Computed values

Q: What does ωB97M-V//r²SCAN+rVV10 give for the reaction O-H* + Ru(EtCp)2 → O-Ru(EtCp)* + EtCpH (Ru(EtCp)2 = bis(ethylcyclopentadienyl)ruthenium) at a full inhibitor layer of butyl(dimethylamino)dimethylsilane (bound by SiMe2(nBu)(NMe2) + H* → SiC6H15* + C2H7N; 2.1 per nm²), less one molecule per cell, on amorphous SiO2 with 4.1 OH per nm² (1.45 nm² cell) (remark: not checked against measurements; an unconfirmed saddle; one patch of a glass that a learned potential made; the slab has a lower form)?
A: The energy of the transition state with respect to the separated reactants is 1.10 eV and the surface reaction barrier starting from the adsorbed state is 2.34 eV.

Task: estimate the rev-vdW-DF2//r²SCAN+rVV10 result for the reaction Mo(NtBu)2(NMe2)2 → Mo(NtBu)2(NMe2)* + NMe2* (Mo(NtBu)2(NMe2)2 = bis(tert-butylimido)bis(dimethylamido)molybdenum) at a full inhibitor layer of pyridine (bound by pyridine → C5H4N* + ½ H2; 4.7 per nm²), less one molecule per cell, on clean W(110) (1.48 nm² supercell) (remark: not checked against measurements; from a constrained structure, not a true saddle).
Answer: energy of the transition state with respect to the separated reactants 2.21 eV, surface reaction barrier starting from the adsorbed state 3.23 eV and inhibitor-induced shift in transition-state energy (inhibited minus uninhibited surface, each at its best site) 6.96 eV

Task: estimate the optB88-vdW//r²SCAN+rVV10 result for the reaction O-H* + HfCp(NMe2)3 → O-Hf(C5H5)(NMe2)2* + HNMe2 (HfCp(NMe2)3 = (cyclopentadienyl)tris(dimethylamido)hafnium) at a full inhibitor layer of butylamine (bound by BuNH2 + OH* → C4H10N* + H2O; 4.2 per nm²), less one molecule per cell, on amorphous HfO2 surface bearing 6.7 OH groups per nm² (1.19 nm² supercell) (remark: not checked against measurements; a surface atom is drawn up, over an unknown barrier; one patch of a glass that a learned potential made; the top may be a constrained point on the way into the layer).
Answer: energy of the transition state with respect to the separated reactants 0.21 eV and inhibitor-induced shift in transition-state energy (inhibited minus uninhibited surface, each at its best site) 1.95 eV

Task: estimate the HSE06-D3(BJ)//r²SCAN+rVV10 result for the reaction [C6H3N3]H* + RuO4 → [C6H3N3]ORuO2(OH)* at a full inhibitor layer of benzotriazole (bound by benzotriazole + NH2* → C6H4N3* + NH3; 3.4 per nm²), less one molecule per cell, on amorphous Si3N4 with 4.3 NH2 and 4.3 NH per nm² (1.16 nm² cell) (remark: not checked against measurements; its edge-sharing tetrahedra may be unusually reactive; one patch of a glass that a learned potential made; the slab has a lower form).
Answer: energy of the transition state with respect to the separated reactants 0.33 eV, surface reaction barrier starting from the adsorbed state 1.01 eV and energy change of reaction from isolated reactants to adsorbed products -2.26 eV